r2SCAN gives AlB2-type VB₂ (P6/mmm, #191) (sheared by +4.5% between the [0001] and [112̄0] axes) an electron-phonon coupling parameter of 0.329 and an electron MFP at 300 K of 9.126 nm.

PBEsol gives cubic AlSb (F4̄3m, #216) (uniaxial strain ∥ [111]: +2.25%) an a-axis lattice constant of 6.182 angstrom, a ρ of 4.183 g/cm3, a mean nearest-neighbour distance of 2.670 angstrom, a min. Sb–1NN distance of 2.670 angstrom, a distance from Sb to its farthest first-shell neighbor of 2.697 angstrom and a mean transverse strain ε_trans of -0.483 %. In experiments on unstrained AlSb (F-43m), a = 6.1 Å (298 K) and the density is 4.26 g/cm³ (300 K).

PBEsol predicts that Li8PtO6 (R-3) has a hole effective mass mh* harmonically averaged over directions of 2.457 m₀.

PBEsol predicts that La4P3Te (Pm-3m) has a bulk elastic modulus of 75 GPa.